Computed values

Pd6Ge2Si (P-6) / SevenNet-l3i5 (machine-learned potential) / ΔE relative to the P6̄2m ordered structure (50% unlike pairs): 18.77 meV per atom